Computed values

| crystal | space group | method | interband ε2 (3 eV) | interband ε2 (5 eV) |
|---|---|---|---|---|
| Pt$_6$CuSn | P4/mmm | r2SCAN | 14 | 6.5 |